PBE0@PBE run on InGaSe2 in R3m, no. 160, two-dimensional crystal, number of layers: 1 (remark: doubtful) finished: electron affinity = 3.66 eV
r2SCAN run on Pb2MoWO8 in I-4, neutral Pb vacancy (site 2 of 2), 24-atom cell, from the pure elements finished: defect formation energy = 5.75 eV
EAM (force field) run on Ta2W2Mo in Fmm2, no. 42, (010) surface plane, 4.6 Å thick layer finished: surface energy = 2.23 J/m2
PBE run on Li4GeS3O in Cmc21 finished: mean electron mass = 0.83 m_e
r2SCAN run on Mo2SeTe3 in P21/m, no. 11 (remark: doubtful: it includes the strain energy of another functional's geometry) finished: energy of formation = -0.41 eV/atom
PBEsol run on MoGeSi in I4mm, no. 107 finished: lattice constant a = 3.245 Å, lattice constant c = 8.009 Å
PBEsol run on NiCu5, thin (010)-oriented layer, roughly 11 Å in thickness, outermost Cu sites occupied by Ag finished: mean distance to the nearest neighbour = 2.519 Å, height between the outermost atoms = 10.55 Å, distance from a replaced site to the nearest atom of the rest of the film = 2.572 Å
PBEsol run on L10 PdHg, gallium-for-mercury substitution (Ga_Hg), 1 out of 16 finished: density of states within about 0.4 eV of the Fermi level = 0.312 states/eV per atom
PBEsol run on AlAs, (110) film, about 14 Å thick, with N for the outermost As finished: work function = 4.74 eV
PBEsol run on MgZn4O5 in R-3m, no. 166, neutral missing oxygen atom (v_O) (site 1 of 3), relative to the pure elements, supercell of 40 atoms finished: defect formation energy = 5.21 eV
PBEsol run on MgZnO2 in Cm, no. 8, copper-for-zinc substitution (Cu_Zn), biaxially strained by -1.5% in the (10-10) plane ({211} in cubic notation), substituted fraction 1/9 finished: substitution energy = 2.62 eV
LDA run on TaTe2 in P63/mmc, no. 194 (remark: doubtful: it includes the strain energy of another functional's geometry) finished: energy of formation = -0.35 eV/atom
PBEsol run on Ga3Al3P2As4 in P3m1 finished: lattice constant a = 3.948 Å, lattice constant c = 19.50 Å
PBE+D4 run on SbGaSe2Te in R3m, no. 160 finished: volume = 25.1 Å³/atom
PET-OMat-S+D3(BJ) (machine-learned potential) run on gray As in R-3m, sheet, 1 layer finished: cleavage energy = 0.64 J/m2
MACE-MPA-0 (machine-learned potential) run on Pt3Ni5Ge2Si2 in P3m1 finished: elastic constant C44 = 32.04 GPa, Poisson's ratio (Hill average) = 0.404